First-principles data

Formula; Symmetry; System; measured; Functional; Remark; Result
Y₂RuCo₃; R3̄m, No. 166; -; -; GGA-PBEsol; -; "density 8.316 g cm⁻³; average distance from each atom to its closest neighbor 2.668 Å; unit cell dimension a 5.046 Å; lattice parameter c 12.38 Å; avg. NN distance at the Ru site (6 neighbors) 2.526 Å"
Sn₂HfPbO₆; P4mm, No. 99; -; -; r²SCAN; -; "density 8.580 g cm⁻³; average distance from each atom to its closest neighbor 2.124 Å; unit cell dimension a 4.103 Å; lattice parameter c 8.268 Å; avg. NN distance at the Hf site (5 neighbors) 2.051 Å"
NaLaZr₂O₆; Pmn2₁, No. 31; -; -; HSE; -; "density 5.467 g cm⁻³; average distance from each atom to its closest neighbor 2.144 Å; unit cell dimension a 8.109 Å; cell length b 5.823 Å; lattice parameter c 5.666 Å; shortest Zr–X distance (X any atom) 2.068 Å"
Sn₂TeSe₆; P3̄1m, No. 162; -; -; r2SCAN+D3(BJ); -; "density 5.752 g cm⁻³; average distance from each atom to its closest neighbor 2.728 Å; unit cell dimension a 6.691 Å; lattice parameter c 6.246 Å; avg. NN distance at the Se site (3 neighbors) 2.747 Å"
Ti2N2Se; P-3m1; -; -; r²SCAN; -; "density 5.245 g cm⁻³; average distance from each atom to its closest neighbor 2.162 Å; unit cell dimension a 3.413 Å; lattice parameter c 6.362 Å; avg. NN distance at the Se site (12 neighbors) 2.932 Å"
SrMnAs₂; I4/mmm, No. 139; 1.5 GPa; -; GGA-PBEsol; -; "density 5.796 g cm⁻³; average distance from each atom to its closest neighbor 2.701 Å; mean first-shell distance ⟨R⟩ for the As site 2.786 Å"
BaRu₂SbP; I4mm, No. 107; -; -; r²SCAN; -; "density 7.277 g cm⁻³; average distance from each atom to its closest neighbor 2.603 Å; unit cell dimension a 4.171 Å; lattice parameter c 12.91 Å; avg. NN distance at the Sb site (4 neighbors) 2.587 Å"
Mg3SnPb2As3Sb3; Cm; -; -; r²SCAN; -; "density 5.200 g cm⁻³; average distance from each atom to its closest neighbor 2.673 Å; unit cell dimension a 7.753 Å; cell length b 13.43 Å; lattice parameter c 7.783 Å; lattice angle β of the conventional cell 109.5 degrees"
Cu₂GaAlTe₂Se₂; C2, No. 5; -; -; r²SCAN; -; "density 5.396 g cm⁻³; average distance from each atom to its closest neighbor 2.473 Å; unit cell dimension a 8.248 Å; cell length b 11.52 Å; lattice parameter c 5.827 Å; lattice angle β of the conventional cell 134.9 degrees"
Hf₃NbC₂Si₂; P3̄m1, No. 164; P3̄m1 ordering, 0% unlike pairs; -; r²SCAN; -; "density 9.788 g cm⁻³; average distance from each atom to its closest neighbor 2.376 Å; unit cell dimension a 3.248 Å; lattice parameter c 26.31 Å"
Bi₄Se₃Te₃; R3̄m, No. 166; -; -; r2SCAN+D3(BJ); -; "density 7.590 g cm⁻³; average distance from each atom to its closest neighbor 2.998 Å; unit cell dimension a 4.271 Å; lattice parameter c 60.48 Å; avg. NN distance at the Bi site (6 neighbors) 3.061 Å"
HgSnAs; C2, No. 5; -; -; r²SCAN; -; "density 7.920 g cm⁻³; average distance from each atom to its closest neighbor 2.618 Å; unit cell dimension a 7.493 Å; cell length b 7.009 Å; lattice parameter c 7.222 Å; lattice angle β of the conventional cell 119.3 degrees"
MoRu₂RhAl₂; P4mm, No. 99; -; -; r²SCAN; -; "density 9.197 g cm⁻³; average distance from each atom to its closest neighbor 2.582 Å; unit cell dimension a 2.939 Å; lattice parameter c 9.512 Å; avg. NN distance at the Mo site (14 neighbors) 2.853 Å"
Ca4SSe3; Cmmm; -; -; r²SCAN; -; "density 3.498 g cm⁻³; average distance from each atom to its closest neighbor 2.925 Å; unit cell dimension a 8.323 Å; cell length b 11.77 Å; lattice parameter c 4.161 Å; avg. NN distance at the Ca site (6 neighbors) 2.943 Å"
Mn3Pt; Pm-3n; -; -; r²SCAN; -; "density 9.844 g cm⁻³; average distance from each atom to its closest neighbor 2.549 Å; unit cell dimension a 4.952 Å; avg. NN distance at the Mn site (14 neighbors) 2.877 Å"
MgCr₂TaO₆; R3, No. 146; -; -; r²SCAN; doubtful: the run may have ended in a false, metastable or unconverged electronic or spin state; "density 6.531 g cm⁻³; average distance from each atom to its closest neighbor 1.988 Å; unit cell dimension a 5.119 Å; lattice parameter c 13.62 Å; avg. NN distance at the Cr site (6 neighbors) 2.023 Å"
GeSnC₂; P3m1, No. 156; -; -; r²SCAN; -; "density 6.136 g cm⁻³; average distance from each atom to its closest neighbor 1.971 Å; unit cell dimension a 3.254 Å; lattice parameter c 25.43 Å; mean first-shell distance ⟨R⟩ for the Sn site 2.130 Å"
AgAuGa2Se4; Fmm2; -; -; r²SCAN; -; "density 6.394 g cm⁻³; average distance from each atom to its closest neighbor 2.488 Å"
Sn₃SeTe₂; I4/mmm, No. 139; -; -; GGA-PBEsol; -; "density 6.460 g cm⁻³; average distance from each atom to its closest neighbor 3.030 Å; unit cell dimension a 4.378 Å; lattice parameter c 18.52 Å; avg. NN distance at the Sn site (6 neighbors) 3.094 Å"
Cs₃Ag₂I; P4/mmm, No. 123; -; -; r²SCAN; -; "density 4.455 g cm⁻³; average distance from each atom to its closest neighbor 3.894 Å; unit cell dimension a 4.523 Å; lattice parameter c 13.51 Å; avg. NN distance at the Ag site (14 neighbors) 4.152 Å"
Co₅Al₄Ge; P4/mmm, No. 123; ↑↓↑↓ spin stacking of (100) planes; -; GGA-PBEsol; -; "density 6.956 g cm⁻³; average distance from each atom to its closest neighbor 2.436 Å"
HfZrSiSe₆; P3m1, No. 156; -; -; GGA-PBEsol; -; "density 6.853 g cm⁻³; average distance from each atom to its closest neighbor 2.644 Å; unit cell dimension a 4.893 Å; lattice parameter c 9.016 Å; avg. NN distance at the Si site (6 neighbors) 2.752 Å"
Co₅Ni₃Fe₂; Amm2, No. 38; -; -; GGA-PBEsol; -; "density 9.190 g cm⁻³; average distance from each atom to its closest neighbor 2.450 Å; unit cell dimension a 3.997 Å; cell length b 2.460 Å; lattice parameter c 21.40 Å; avg. NN distance at the Fe site (12 neighbors) 2.462 Å"
YFe₂Sn₂; I4/mmm, No. 139; -; -; r²SCAN; -; "density 7.103 g cm⁻³; average distance from each atom to its closest neighbor 2.741 Å; unit cell dimension a 4.121 Å; lattice parameter c 12.06 Å; avg. NN distance at the Fe site (4 neighbors) 2.619 Å"
Ca5Ag4Al; P4/mmm; -; -; r²SCAN; -; "density 4.348 g cm⁻³; average distance from each atom to its closest neighbor 3.190 Å; unit cell dimension a 3.632 Å; lattice parameter c 19.08 Å; mean first-shell distance ⟨R⟩ for the Ag site 3.328 Å"
Fe₅Ge; P3̄m1, No. 164; -; -; GGA-PBEsol; -; "density 8.748 g cm⁻³; average distance from each atom to its closest neighbor 2.410 Å; unit cell dimension a 3.977 Å; lattice parameter c 4.877 Å; avg. NN distance at the Ge site (14 neighbors) 2.604 Å"
Zn3Y2O6; R3m; -; -; r²SCAN; -; "density 5.172 g cm⁻³; average distance from each atom to its closest neighbor 2.021 Å; unit cell dimension a 3.539 Å; lattice parameter c 41.73 Å; avg. NN distance at the Zn site (4 neighbors) 2.061 Å"
TaMnPd₆; P6̄m2, No. 187; -; -; r²SCAN; -; "density 12.08 g cm⁻³; average distance from each atom to its closest neighbor 2.751 Å; unit cell dimension a 5.571 Å; lattice parameter c 4.473 Å; avg. NN distance at the Mn site (12 neighbors) 2.769 Å"
LiPbTeF; P4/nmm, No. 129; -; -; GGA-PBEsol; -; "density 7.008 g cm⁻³; average distance from each atom to its closest neighbor 2.653 Å; unit cell dimension a 4.243 Å; lattice parameter c 9.495 Å; avg. NN distance at the Li site (8 neighbors) 2.877 Å"
PbGe₁₃Si₂; P3m1, No. 156; -; -; r²SCAN; -; "density 5.345 g cm⁻³; average distance from each atom to its closest neighbor 2.453 Å; unit cell dimension a 4.030 Å; lattice parameter c 26.68 Å; avg. NN distance at the Pb site (4 neighbors) 2.649 Å"
Ba2PBr; R-3m; -; density 4.33 g/cm³ (anti-α-NaFeO2 type), a = 4.67, c = 23.38 Å (anti-α-NaFeO2 type); HSE; -; "density 4.260 g cm⁻³; average distance from each atom to its closest neighbor 3.269 Å; unit cell dimension a 4.687 Å; avg. NN distance at the P site (6 neighbors) 3.179 Å"
Pd₄Ni; R3̄m, No. 166; ↑↓↑↓ spin stacking of (0001) planes; -; r²SCAN; -; "density 11.24 g cm⁻³; average distance from each atom to its closest neighbor 2.641 Å"